Q: What does r2SCAN give for a (0001) surface slab of Li (about 15 Å thick, with Mn for the outermost Li)?
A: The work function is 3.64 eV.

Q: What does BEEF-vdW give for the (010) face of La3Au2Si4 (C2/m) (4.2 Å film)?
A: The work function is 3.74 eV.

Task: estimate the SOGGA result for a (100) surface slab of BaCoSi2 (about 10 Å thick (on the ordered crystal's own axes), with Sr for the outermost Ba).
Answer: work function 3.49 eV

Q: What does r2SCAN give for the (110) face of TiRhCoZn (F-43m) (4.2 Å film)?
A: The work function is 4.52 eV.